Simulation summary

orthorhombic TiWTaC3 (Imm2) by r²SCAN => formation enthalpy -0.61 eV per atom
cubic KSrMg4 (F-43m) by r²SCAN => formation enthalpy 0.04 eV per atom
Zr2Sn3S10 (P-3m1) by r2SCAN+D3(BJ) => formation enthalpy -1.11 eV per atom
trigonal CaCu2As2 (P-3m1) by PBEsol => formation enthalpy -0.42 eV per atom
orthorhombic Sr2SnTe3Se (Ama2) by MACE-MPA-0 (machine-learned potential) => formation enthalpy -1.12 eV per atom
orthorhombic Ti5W3 (Cmmm) by PET-MAD-S 1.6 (machine-learned potential) => formation enthalpy 0.04 eV per atom
cubic Cs2SrCaCl6 (Fm-3m) by PET-MAD-S 1.6 (machine-learned potential) => formation enthalpy -2.64 eV per atom
tetragonal Y2ScAg (P4mm) by PET-OMat-S (machine-learned potential) => formation enthalpy -0.12 eV per atom
orthorhombic Ir2PtNi (Pmmm) by PBEsol => formation enthalpy 0.08 eV per atom
rhombohedral BSiPN4 (R3) by MS0 => formation enthalpy -0.93 eV per atom
K2AuI (Fm-3m) by WC (remark: doubtful: it includes the strain energy of another functional's geometry) => formation enthalpy -0.81 eV per atom
rhombohedral TaWMoP3 (R3) by PET-OMat-S (machine-learned potential) => formation enthalpy -0.65 eV per atom
tetragonal Sn4GeS5 (I4) by SevenNet-l3i5 (machine-learned potential) => formation enthalpy -0.37 eV per atom
LiH4WNS4 (I-4) by rev-vdW-DF2 => formation enthalpy -0.63 eV per atom
monoclinic In2SnBi2 (C2/m) by PBEsol (remark: doubtful) => formation enthalpy 0.01 eV per atom
CsRbLi2Se2 (P4mm) by r2SCAN+D3(BJ)-ATM => formation enthalpy -1.41 eV per atom
trigonal ZrMo3Se2Te6 (P3m1) by BEEF-vdW => formation enthalpy -0.44 eV per atom
Y2Au2S3O (Pm) by r²SCAN (remark: doubtful: it relaxed to a cell whose proportions differ from the given one's by over 8%) => formation enthalpy -1.68 eV per atom
tetragonal NaClF (I4/mmm) by RPA@r2SCAN => formation enthalpy -1.94 eV per atom
tetragonal LaRuBN (P4/nmm) by MACE-MPA-0 (machine-learned potential) => formation enthalpy -0.97 eV per atom
Ti3Mn (Immm) by AM05 (remark: doubtful: it includes the strain energy of another functional's geometry) => formation enthalpy -0.16 eV per atom
monoclinic Zn2HfSnO6 (P21/c) by PBEsol => formation enthalpy -2.08 eV per atom
stannite Cu2CdSnS4 (I-42m) by PBEsol => formation enthalpy -0.45 eV per atom
BaGeO (R-3m) by HSE06 => formation enthalpy -1.41 eV per atom